Simulation summary

A Sn–Li defect pair (Sn_{Hf}–Li_{i}) in baddeleyite-type hafnium oxide (charge 0, spin 1/2, about C1 symmetry, nucleus: Sn with 6 O at 2.05 to 2.45 Å and 1 Li at 2.40 Å, part of the defect and with the most spin) was studied in DFT-HSE06 (remark: this charge is never the stable one), where its net spin within the atom's Voronoi cell equals 0.394 electrons, its Ns↑ − Ns↓ in the atom's PAW sphere equals 0.498 electrons, its p-orbital spin population in the atom's PAW sphere equals 0.058 electrons, its integrated d spin density inside the atomic PAW sphere equals -0.003 electrons and its f-orbital spin population in the atom's PAW sphere equals 0.001 electrons.

A N–Y defect pair (NO–YZr) in ordered Hf0.5Zr0.5O2 (space group Pc, no. 7) (polar orthorhombic phase, Hf and Zr in alternate (001) planes, charge +1, spin 1/2, on the O site with 2 Hf and 1 Zr at a mean 2.11 Å, about C1 symmetry, nucleus: Hf with 6 O at 2.01 to 2.20 Å and 1 N at 2.16 Å, 2.16 Å from the atom with the most spin) was studied in r2SCAN on HSE06 geometries, where its net spin within the atom's Voronoi cell equals -0.012 electrons.

A B–B defect pair (BC–BSi) in zinc blende silicon carbide (3C polytype, charge +1, spin 1/2, about Cs symmetry, nucleus: Si with 3 C at 1.87 to 1.90 Å and 1 B at 1.93 Å, 1.93 Å from the atom with the most spin) was studied in DD-PBE0 on HSE06 geometries (remark: probably depends on the cell's size), where its net spin within the atom's Voronoi cell equals 0.002 electrons.